Calculated properties

[HSE06] Ti2MoCu (Fm-3m) (remark: doubtful: it includes the strain energy of another functional's geometry): energy of formation = -0.06 eV per atom